Calculated properties

Formula & Case & Theory & Remark & √(C$_{33}$^D/ρ) [km s⁻¹] \\
\hline
wurtzite ZnO with Ca on 25% of the cation sites & (0001) film at 0% biaxial strain, one quasi-random Zn36Ca12O48 cell & LDA & not checked against measurements & 5.96 \\
wurtzite Al$_{0.75}$Sc$_{0.25}$N co-doped with Ca (4.17% of cation sites) and Zr (4.17% of cation sites) & fully relaxed Al$_{32}$Sc$_{12}$Zr$_{2}$Ca$_{2}$N$_{48}$ supercell, one special quasi-random structure & HSE06 & - & 8.85 \\
wurtzite GaN co-doped with Mg (8.33% of cation sites) and Sn (8.33% of cation sites) & fully relaxed Ga$_{40}$Mg$_{4}$Sn$_{4}$N$_{48}$ supercell, one special quasi-random structure & HSE06 & not checked against measurements & 7.80 \\
wurtzite AlN co-doped with Zn (12.5% of cation sites) and Si (12.5% of cation sites) & fully relaxed Al$_{36}$Zn$_{6}$Si$_{6}$N$_{48}$ supercell, one special quasi-random structure & HSE06 & - & 10.41 \\
wurtzite Al$_{0.67}$Sc$_{0.33}$N with titanium substituted on 6.25% of cation sites and a compensating cation-vacancy concentration of 2.08% of cation sites & fully relaxed Al$_{28}$Sc$_{16}$Ti$_{3}$N$_{48}$ supercell, one special quasi-random structure & PBEsol & - & 7.84 \\
wurtzite Al$_{0.67}$Sc$_{0.33}$N alloyed with Si at 4.17% of the metal sites and C at 4.17% of the non-metal sites & fully relaxed Al$_{30}$Sc$_{16}$Si$_{2}$C$_{2}$N$_{46}$ supercell, one special quasi-random structure & r2SCAN & - & 8.93 \\
wurtzite AlN alloyed with Be at 8.33% of the metal sites and O at 8.33% of the non-metal sites & fully relaxed Al$_{44}$Be$_{4}$N$_{44}$O$_{4}$ supercell, one special quasi-random structure & r2SCAN & - & 11.19 \\
wurtzite AlN co-doped with Ca (16.7% of cation sites) and Si (16.7% of cation sites) & (0001) film, ε$_{xx}$ = ε$_{yy}$ = 0%, single SQS cell (Al$_{32}$Ca$_{8}$Si$_{8}$N$_{48}$) & LDA & not checked against measurements & 9.69 \\